Simulation summary

Crystal  Symmetry  Theory  Result
C6H5OF  P2_1  r2SCAN+rVV10  energy above the hull (EAH) 235 meV atom⁻¹; cohesion energy 5.08 eV/atom; theoretical density 1.56 g/cm³
TiLiTe2  P-3m1  r2SCAN  d(log moment)/d(log volume) 0.28; bulk modulus of elasticity 39.7 GPa